First-principles data

Crystal & Symmetry & Theory & Theoretical E_g [eV] \\
\hline
AgCuCdGaS4 & I-4, no. 82 & r²SCAN & 0.00 \\